Simulation summary

Formula	Symmetry	System	Method	Remark	Result	expt.
intermetallic MnFe6Ga6	Immm, No. 71	-	PBEsol	-	density of states within about 0.4 eV of the Fermi energy 0.542 states/eV per atom; spin polarisation of the electronic states near the Fermi level -34.07 %; highest spin moment of any atom 3.572 μB	-
NbCo2	P63/mmc	-	r2SCAN	-	density of states within about 0.4 eV of the Fermi energy 1.137 states/eV per atom; spin polarisation of the electronic states near the Fermi level -20.24 %; highest spin moment of any atom 1.810 μB	-
Zr3Nb4N7 (zirconium niobium nitride)	Cm, No. 8	neutral zirconium vacancy (V_Zr) (site 3 of 3), 42-atom simulation cell	HSE06	-	density of states within about 0.4 eV of the Fermi energy 0.169 states/eV per atom	-
Ta2Nb4Si5	C2/c	-	r2SCAN	-	density of states within about 0.4 eV of the Fermi energy 0.470 states/eV per atom	-
Sc4O (scandium oxide)	Pm-3m, No. 221	neutral native oxygen interstitial (O_i), 35-atom simulation cell	TM	-	density of states within about 0.4 eV of the Fermi energy 1.313 states/eV per atom	-
Cu4Te2S	P21/m, No. 11	-	PBEsol	-	density of states within about 0.4 eV of the Fermi energy 0.449 states/eV per atom	-
Co2AlSi2 (cobalt aluminum silicide)	P-3m1, No. 164	-	MS-PBEl	-	density of states within about 0.4 eV of the Fermi energy 0.326 states/eV per atom	-
intermetallic Ti4NbMo3Fe4	P2/m, No. 10	-	PBEsol	-	density of states within about 0.4 eV of the Fermi energy 1.097 states/eV per atom	-
HfTa2SnSe8 (hafnium tantalum tin selenide)	P2/m, No. 10	-	LDA	-	density of states within about 0.4 eV of the Fermi energy 0.266 states/eV per atom	-
Ti2V2CrC5 (titanium vanadium chromium carbide)	R3m, No. 160	neutral carbon vacancy (Vac_C) (next to 3 Cr and 3 V), 40-atom simulation cell	r2SCAN	doubtful: the cells may differ in a second way, such as a distortion that only some of them made, so their differences needn't come from the stated change	density of states within about 0.4 eV of the Fermi energy 0.378 states/eV per atom; spin polarisation of the electronic states near the Fermi level 14.53 %; total spin magnetic moment of the cell 6.366 μB	-
HfTaSSe3	P3m1	-	optB88-vdW	-	density of states within about 0.4 eV of the Fermi energy 0.369 states/eV per atom	-
La5YAs6 (lanthanum yttrium arsenide)	C2/m, No. 12	-	LDA	-	density of states within about 0.4 eV of the Fermi energy 0.160 states/eV per atom	-
TaNbSi2P2	P4mm, No. 99	-	PBEsol	-	density of states within about 0.4 eV of the Fermi energy 0.220 states/eV per atom	-
Ti2FeRh5B2	P4/mbm	neutral B vacancy, 40-atom cell	r2SCAN	doubtful: the cells may be in different spin or electronic states, so their differences needn't come from the stated change	density of states within about 0.4 eV of the Fermi energy 0.604 states/eV per atom; spin polarisation of the electronic states near the Fermi level -8.73 %; total spin magnetic moment of the cell 20.48 μB	-
SrCa3Sc2Ag8Ge6	Fmm2, No. 42	-	PBEsol	-	density of states within about 0.4 eV of the Fermi energy 0.442 states/eV per atom; excess enthalpy over a mechanical mixture of P-4m2 Ca2ScAg4Ge3 and P-4m2 Sr2ScAg4Ge3 1.985 meV atom⁻¹	-
Ta2NbWS8 (tantalum niobium tungsten sulfide)	P3m1, No. 156	-	LDA	-	density of states within about 0.4 eV of the Fermi energy 0.522 states/eV per atom	-
YAl6	P4/nbm	-	WC	-	density of states within about 0.4 eV of the Fermi energy 0.290 states/eV per atom	-
intermetallic TaMo3	P4/mmm, No. 123	neutral molybdenum vacancy (V_Mo) (next to 4 Mo and 4 Ta), 32-atom simulation cell	PBEsol	-	density of states within about 0.4 eV of the Fermi energy 0.635 states/eV per atom	-
MnNi3S4 (manganese nickel sulfide)	P-43m, No. 215	-	HSE06	-	density of states within about 0.4 eV of the Fermi energy 0.399 states/eV per atom	-
Ti3MoSi4 (titanium molybdenum silicide)	Pmmm, No. 47	neutral carbon at an interstitial site (C_i), 32-atom simulation cell	PBEsol	-	density of states within about 0.4 eV of the Fermi energy 0.609 states/eV per atom	-
intermetallic Fe7Pt6Pd	P4/mmm, No. 123	ruthenium-for-iron substitution (Ru_Fe) (site 1 of 4), Ru doping level: 14.3%	PBEsol	-	density of states within about 0.4 eV of the Fermi energy 0.891 states/eV per atom; spin polarisation of the electronic states near the Fermi level -26.86 %; total spin magnetic moment of the cell 18.91 μB; highest spin moment of any atom 2.934 μB	-
Sc4SnGeS2	P2/m	-	TM	-	density of states within about 0.4 eV of the Fermi energy 0.543 states/eV per atom	-
intermetallic CrIrAl2	Fm-3m, No. 225	-	r2SCAN	-	density of states within about 0.4 eV of the Fermi energy 0.320 states/eV per atom; spin polarisation of the electronic states near the Fermi level 45.37 %; highest spin moment of any atom 3.229 μB	-
intermetallic Y2Pt5Cu5	Pmmm, No. 47	-	HSE06	-	density of states within about 0.4 eV of the Fermi energy 0.268 states/eV per atom	-
BaRh2Ge2 (barium rhodium germanide)	I4/mmm, No. 139	arsenic-for-germanium substitution (As_Ge), As doping level: 25%	r2SCAN	-	density of states within about 0.4 eV of the Fermi energy 0.380 states/eV per atom	-
TiMoGe4 (titanium molybdenum germanide)	C2/m, No. 12	-	HSE06	-	density of states within about 0.4 eV of the Fermi energy 0.289 states/eV per atom	-
uranium sesquinitride	P-3m1, No. 164	-	v2-sregTM	-	density of states within about 0.4 eV of the Fermi energy 0.838 states/eV per atom; spin polarisation of the electronic states near the Fermi level 75.81 %; highest spin moment of any atom 1.518 μB	-
Mg4PdAg2Si	C2/m	-	PBEsol	-	density of states within about 0.4 eV of the Fermi energy 0.292 states/eV per atom	-
Sn2Ge3 (tin germanide)	I41, No. 80	neutral germanium-on-tin antisite defect (Ge_Sn), 30-atom simulation cell	vdW-DF3-opt1	-	density of states within about 0.4 eV of the Fermi energy 0.073 states/eV per atom	-
TbCuSi (terbium copper silicide)	P63/mmc, No. 194	-	PBEsol	-	density of states within about 0.4 eV of the Fermi energy 2.311 states/eV per atom; spin polarisation of the electronic states near the Fermi level -79.55 %; highest spin moment of any atom 5.934 μB	ordered moment 8.7 μB (Ni2In type, for Tb)
intermetallic RhIn5	I4/mcm, No. 140	-	r2SCAN-L	-	density of states within about 0.4 eV of the Fermi energy 0.409 states/eV per atom	-
Hf2Co12P7 (hafnium cobalt phosphide)	P-6, No. 174	neutral cobalt vacancy (V_Co) (site 1 of 4), 42-atom simulation cell	PBEsol	-	density of states within about 0.4 eV of the Fermi energy 0.736 states/eV per atom; spin polarisation of the electronic states near the Fermi level -10.85 %; total spin magnetic moment of the cell 6.977 μB; highest spin moment of any atom 0.682 μB	-